- Fe2O7Rb8 (110) (space group P2_1/c, #14), top layer Rb, then O and Rb, from the bulk band edges: HSE EA -0.1 eV
- AlBa2BiS5 (011) (space group Pnma, #62), top layer BaS, then BiS2, from the bulk band edges: r2SCAN+rVV10 EA 2.3 eV
- HfS2 (001) (space group P2_1/m, #11), top layer S, then Hf, from the bulk band edges: HSE EA 5.3 eV
- AlO6SbZr (100) (space group P4_2nm, #102), top layer 3 O, then AlZrSb, from the bulk band edges: r²SCAN EA 4.9 eV
- AgGaSSe (110) (space group Cc, #9), top layer Se, then Ga, from the bulk band edges: HSE EA 4.4 eV
- orthorhombic BiO4V (010), top layer 2 O, then Bi, from the bulk band edges: r²SCAN EA 4.8 eV
- BaCo2O8V2 (112) (space group I4_1/acd, #142), top layer half a plane of O, then O, half a plane of Ba2O2, V, Co, half a plane of O and O, from the bulk band edges: r2SCAN+U EA 3.8 eV
- Al4CuGaSe8 (101) (space group P-42m, #111), top layer 2 Se, then 2 Al, from the bulk band edges: HSE EA 4.1 eV
- 2H-BaMnO3 (21-30) (space group P6_3/mmc, #194), top layer O, then O, Ba and O, from the bulk band edges: HSE EA 2.8 eV
- C30H28Co2N6O10 (001) (space group P-1, #2), top layer N, then 2 H, from the bulk band edges: r2SCAN+rVV10 EA 3.8 eV
- As2CaMn2 (11-21) (space group P-3m1, #164), top layer Mn, then As, from the bulk band edges: HSE EA 3.6 eV
- CaGa2S4 (001) (space group Fddd, #70), top layer half a plane of Ca, then S, from the bulk band edges: HSE EA 1.5 eV
- Hg2CdZnS4 (space group I-42m), (110) surface, ending in S over 2 Hg, from the bulk band edges: HSE EA 5.2 eV
- Ba2BiInSe5 (010) (space group Cmc2_1, #36), top layer Se, then Se, from the bulk band edges: HSE EA 4.3 eV
- Li8O6Pb (2-1-16) (space group R-3, #148), top layer O, then Li3O2, from the bulk band edges: r²SCAN EA 2.4 eV
- SrCa8Sb6 (space group R-3), (11-23) surface, ending in 3 Ca over 3 Sb, from the bulk band edges: HSE EA 1.8 eV
- Ba2ClN (0001) (space group R-3m, #166), top layer half a plane of Cl, then Ba, from the bulk band edges: HSE EA 3.2 eV
- B2Ca2O5 (10-3) (space group P2_1/c, #14), top layer O (out of CaBO4), then CaBO, CaBO3 (out of CaBO4) and CaBO4, from the bulk band edges: HSE EA 0.3 eV
- Mg2NF (space group I41/amd), (001) surface, ending in Mg over NF, from the bulk band edges: r²SCAN EA 1.4 eV
- Bi2O6Se (011) (space group Ccce, #68), top layer O, then Bi, from the bulk band edges: r²SCAN EA 4.0 eV
- Bi2GeTe4 (space group R-3m), (0001) surface, ending in Te over Bi, from the bulk band edges: HSE EA 4.2 eV
- O7Sc3W (110) (space group C222_1, #20), top layer half a plane of O, then 2 O and 2 Sc, from the bulk band edges: HSE EA 3.6 eV
- AgGaO4Pt (101) (space group Imma, #74), top layer Ga, then Ag, from the bulk band edges: HSE EA 3.7 eV
- Cu3SeTaTe3 (11-20) (space group R3m, #160), top layer Te, then half a plane of Cu and CuTaTeSe, from the bulk band edges: HSE EA 3.1 eV
- goethite (FeHO2), (100) facet, top layer O, then H, from the bulk band edges: HSE EA 4.2 eV
- orthorhombic CaO3Ti (001) (space group Pnma, #62), top layer 2 O, then O, from the bulk band edges: HSE EA 3.3 eV
- CdSeTe4Zn4 (152) (space group Imm2, #44), top layer Zn4Te4, then CdSe, from the bulk band edges: r2SCAN+rVV10 EA 3.9 eV
- Ga3Ru (100) (space group P4_2/mnm, #136), top layer RuGa2, then RuGa2, from the bulk band edges: HSE EA 3.8 eV
- tetragonal FOY (100) (space group P4/nmm, #129), top layer half a plane of FOY, then FOY, from the bulk band edges: HSE EA -0.3 eV
- ThRu4P12 (space group Im-3), (110) surface, ending in half a plane of P over P, from the bulk band edges: r²SCAN EA 4.7 eV
- Br5Cs3Hg (001) (space group Pnma, #62), top layer Br, then Br and 2 Cs, from the bulk band edges: r2SCAN+rVV10 EA 3.9 eV
- AgAlSTe (110) (space group I2_12_12_1, #24), top layer S, then AgAl, from the bulk band edges: r2SCAN+rVV10 EA 4.2 eV